First-principles data

formula & system & functional & remark & result \\
\hline
bare Cu(111) surface & reaction Ru(tmm)(CO)3 → Ru(tmm)(CO)2* + CO* (Ru(tmm)(CO)3 = tricarbonyl(trimethylenemethane)ruthenium) at a full inhibitor layer of (dimethylamino)dimethyl(octyl)silane (bound by SiMe2(nOct)(NMe2) → SiC12H28N* + ½ H2; 1.3 per nm²), slab cell with a surface area of 1.48 nm² & r2SCAN+rVV10 & the inhibitors move aside, over an unknown barrier & Ru–C distance between the reacting atoms in the transition state 2.37 Å; Ru–Cu distance between the reacting atoms in the transition state 2.79 Å; C–Cu distance between the reacting atoms in the transition state 2.51 Å \\
bare Ru(0001) & reaction Ru(tmm)(CO)3 → Ru(tmm)(CO)2* + CO* (Ru(tmm)(CO)3 = tricarbonyl(trimethylenemethane)ruthenium) at a full inhibitor layer of 1-octanethiol (bound by OctSH → C8H17S* + ½ H2; 5.7 per nm²), less one molecule per cell,, 1.57 nm² cell & r2SCAN+rVV10 & the inhibitors move aside, over an unknown barrier; the reference layer relaxed to a lower form & TS Ru···C distance, shorter reacting contact 2.67 Å; longer active Ru-C distance in the transition state 3.20 Å; saddle-point distance d$_{TS}$ between the reacting Ru atoms 2.71 Å \\
(2×1)-O/Mo(110) with 1/2 ML of O at 3-fold sites & reaction Ru(tmm)(CO)3 → Ru(tmm)(CO)2* + CO* (Ru(tmm)(CO)3 = tricarbonyl(trimethylenemethane)ruthenium) at a full inhibitor layer of (dimethylamino)trimethylsilane (bound by SiMe3(NMe2) → SiC3H9* + C2H6N*; 1.1 per nm²), less one molecule per cell,, slab cell with a surface area of 1.82 nm² & r2SCAN+rVV10 & - & Ru–C distance between the reacting atoms in the transition state 1.96 Å; C–Mo distance between the reacting atoms in the transition state 2.65 Å \\
clean TiN(100) & reaction Ru(tmm)(CO)3 → Ru(tmm)(CO)2* + CO* (Ru(tmm)(CO)3 = tricarbonyl(trimethylenemethane)ruthenium) at a full inhibitor layer of 1,3-dimethylimidazol-2-ylidene (bound by IMe → C5H7N2* + ½ H2; 3.4 per nm²), slab cell with a surface area of 1.78 nm² & r2SCAN+rVV10 & an unconfirmed saddle; its electronic state is in doubt & Ru–C distance between the reacting atoms in the transition state 3.08 Å; C–Ti distance between the reacting atoms in the transition state 2.84 Å \\